Calculated properties

rSCAN predicts that cubic perovskite CsMgCl$_{3}$ has a hole conductivity effective mass (directional harmonic mean) of 1.324 mₑ.